First-principles data

At the r2SCAN+D4 level, 1T-TiTe2 (space group P-3m1) shows a calculated electronic band gap of an unsupported layer of 0.00 eV.